DFT results

Calculations on RbLi2SbBr6 in R-3, No. 148 with vdW-DF-cx yield a mean electron mass of 0.82 m_e. Calculations on BeZnS2 in Pmc21, No. 26 with SG4 (remark: doubtful) yield a mean electron mass of 0.38 m_e.